DFT results

DFT-r2SCAN gives the (11-20) surface of Hg3ZnSe2Te2 (space group R3m) (8.8 Å film) a specific surface energy of 0.1 J m⁻². DFT-HSE06 predicts that the (001) facet of perovskite YbVO₃ (10.3 Å thick layer) (remark: doubtful: it includes the strain energy of another functional's geometry) has a specific surface energy of 3.7 J m⁻². r2SCAN+SOC predicts that the (110) facet of tetragonal Ti₄IrAu (space group #123) (6.4 Å thick layer) (remark: doubtful: it includes the strain energy of another functional's geometry) has a specific surface energy of 2.1 J m⁻². DFT-r2SCAN gives the (100) facet of tetragonal In₂GaAsSb₂ (space group #119) (8.8 Å thick layer) a specific surface energy of 0.5 J m⁻². PET-OMAD-S (machine-learned potential) predicts that the (010) facet of monoclinic Nb₂Te₃ (space group #11) (3.6 Å thick layer) has a specific surface energy of 0.8 J m⁻². vdW-DF3-opt1 predicts that the (11-20) surface of HfV3C4 (space group R-3m) (7.5 Å film) (remark: doubtful: it includes the strain energy of another functional's geometry) has a specific surface energy of 3.3 J m⁻². DFT-PBEsol gives the (101̄0) facet of hexagonal MnAl₅ (space group #182) (8.2 Å thick layer) (remark: doubtful) a specific surface energy of 1.7 J m⁻². SevenNet-l3i5 (machine-learned potential) gives the (110) facet of tetragonal Nb₂Rh₃Zn (space group #123) (4.1 Å thick layer) a specific surface energy of 1.6 J m⁻².